Simulation summary

| Crystal | System | Functional | Remark | Nuclear quadrupole interaction constant C_Q(¹¹⁵In) [MHz] |
|---|---|---|---|---|
| amorphous In2O3 | In atom (bonded to 5 O and 1 H; to 5 O without the defect; 2.34 Å from the defect) at an O vacancy holding one H (charge +1; as H on metal; the missing O was bonded to 3 In; nearest metals In at 2.3 Å, In at 2.7 Å, In at 2.8 Å, In at 2.8 Å and In at 3.6 Å) | HSE06 on r2SCAN geometries | such values missed their lab check, which had only other elements; a learned potential made the glass | 224 |
| amorphous multicomponent oxide with In, Ga and Zn cations in a mole ratio of 3:1:2 | In atom (bonded to 5 O; 2.83 Å from the defect) at interstitial H (charge -1; as a hydroxyl; nearest metals In at 2.7 Å, In at 2.8 Å, In at 2.8 Å, Ga at 2.9 Å and Zn at 3.3 Å) | HSE06 on r2SCAN geometries | such values missed their lab check, which had only other elements; a learned potential made the glass; it may ionize in a larger cell; metals trap two of the electrons, and in HSE06 such forms are almost never as stable as charge +1 | -292 |
| InGaZnO4 with an amorphous structure | In atom (bonded to 5 O; 3.35 Å from the defect) at interstitial H (charge -1; as a hydroxyl; nearest metals Ga at 2.7 Å, In at 2.8 Å, In at 2.8 Å, Zn at 2.9 Å and In at 2.9 Å) | HSE06 on r2SCAN geometries | such values missed their lab check, which had only other elements; a learned potential made the glass; it may ionize in a larger cell; metals trap two of the electrons, and in HSE06 such forms are almost never as stable as charge +1 | -248 |
| amorphous In-Ga oxide (In:Ga = 3:1) | In atom (bonded to 6 O; 3.81 Å from the defect) at an O vacancy (charge +2; the missing O was bonded to 3 In and 1 Ga; nearest metals In at 2.4 Å, In at 2.4 Å, In at 2.7 Å, Ga at 3.0 Å and Ga at 3.5 Å) | LAK on r2SCAN geometries | such values missed their lab check, which had only other elements; a learned potential made the glass; includes a lasting rearrangement of the glass; the sign means little, as η is near 1 | 148 |